DFT results

With PBEsol, we obtain for the (11-20) surface of In2PSb [R-3m] (3.9 Å film) (remark: doubtful) a density of states N(E) averaged over approximately E_F ± 0.2 eV of 0.309 states/eV per atom.

Calculations on TaNbAsP [Imm2] with LDA yield a density of states N(E) averaged over approximately E_F ± 0.2 eV of 0.152 states/eV per atom and an average electron speed at the Fermi level of 3.359 10⁵ m/s.

With LDA, we obtain for an atomically thin sheet of MoReS2Se2 [#11] (2 monolayers) a density of states N(E) averaged over approximately E_F ± 0.2 eV of 0.439 states/eV per atom.

With PBEsol, we obtain for a (100)-oriented surface of Hf5N6Nb [#12] (14.2 Å slab) a density of states N(E) averaged over approximately E_F ± 0.2 eV of 0.476 states/eV per atom.

With PBEsol, we obtain for the (110) surface of NbCo2Al [P4/mmm] (5.9 Å film) a density of states N(E) averaged over approximately E_F ± 0.2 eV of 0.857 states/eV per atom.

With r²SCAN, we obtain for a (101)-oriented surface of diiron boride [#140] (6.4 Å slab) a density of states N(E) averaged over approximately E_F ± 0.2 eV of 0.416 states/eV per atom, a degree of spin polarisation around E_F of -18.54 % and a highest spin moment of any atom of 2.694 μB.

Calculations on AlAsGaN [#156] with PBE+D3(BJ) yield a density of states N(E) averaged over approximately E_F ± 0.2 eV of 0.136 states/eV per atom.

With LDA, we obtain for a (0001)-oriented surface of ReW4 [#166] (13.6 Å slab) a density of states N(E) averaged over approximately E_F ± 0.2 eV of 0.558 states/eV per atom.

Calculations on B2 AlPd [Pm-3m] with SCAN yield a density of states N(E) averaged over approximately E_F ± 0.2 eV of 0.299 states/eV per atom.

Calculations on the (100) surface of W2Mo3 [C2/m] (12.8 Å film) with PBEsol yield a density of states N(E) averaged over approximately E_F ± 0.2 eV of 0.738 states/eV per atom.

Calculations on a (100) film of PtPd (about 9 Å thick ({111} on the underlying cubic axes)) with PBE yield a density of states N(E) averaged over approximately E_F ± 0.2 eV of 2.142 states/eV per atom.

With PBE, we obtain for a (010)-oriented surface of Ni2Pd4Si3 [#38] (5.3 Å slab) a density of states N(E) averaged over approximately E_F ± 0.2 eV of 0.362 states/eV per atom.

Calculations on thorium digermanide [#63] with r²SCAN yield a density of states N(E) averaged over approximately E_F ± 0.2 eV of 0.318 states/eV per atom.

Calculations on a (100)-cut slab of B2Ta3 (about 9 Å thick, with molybdenum in place of the outermost tantalum) with PBE yield a density of states N(E) averaged over approximately E_F ± 0.2 eV of 0.597 states/eV per atom.

Calculations on a (110)-cut slab of MgN2Ta (approx. thickness: 9 Å, orientation: {100} (parent cubic basis), substitution: Ca for outermost Mg) with PBEsol yield a density of states N(E) averaged over approximately E_F ± 0.2 eV of 0.336 states/eV per atom.

With r²SCAN, we obtain for a (10-10)-oriented surface of β-diniobium nitride [#162] (18.2 Å slab) a density of states N(E) averaged over approximately E_F ± 0.2 eV of 0.525 states/eV per atom.

Calculations on an atomically thin sheet of Br2GaNiS2 [#25] (2 monolayers) with rVV10 yield a density of states N(E) averaged over approximately E_F ± 0.2 eV of 0.438 states/eV per atom, a degree of spin polarisation around E_F of 22.12 % and a highest spin moment of any atom of 0.102 μB.

With PBEsol, we obtain for a (0001)-cut slab of indium (about 8 Å thick, with germanium in place of the outermost indium) a density of states N(E) averaged over approximately E_F ± 0.2 eV of 0.749 states/eV per atom.

With rev-vdW-DF2, we obtain for the (10-10) surface of Ag3In [P-3m1] (5.2 Å film) (remark: doubtful) a density of states N(E) averaged over approximately E_F ± 0.2 eV of 0.367 states/eV per atom.

Calculations on a (11-20)-oriented surface of BaNa9 [#187] (5.8 Å slab) with PBE yield a density of states N(E) averaged over approximately E_F ± 0.2 eV of 0.653 states/eV per atom.

Calculations on a (001)-oriented surface of HfN2Nb [#59] (10.5 Å slab) with optB88-vdW yield a density of states N(E) averaged over approximately E_F ± 0.2 eV of 0.384 states/eV per atom.

Calculations on a (11-20)-oriented surface of IrRu [#187] (4.1 Å slab) with PBE yield a density of states N(E) averaged over approximately E_F ± 0.2 eV of 1.791 states/eV per atom.

With PBE, we obtain for the (110) surface of IrRh [Pmmm] (8.9 Å film) a density of states N(E) averaged over approximately E_F ± 0.2 eV of 1.393 states/eV per atom.

Calculations on the (010) surface of CuAl3 [R-3m] (7.0 Å film) with PBE (remark: doubtful) yield a density of states N(E) averaged over approximately E_F ± 0.2 eV of 0.350 states/eV per atom.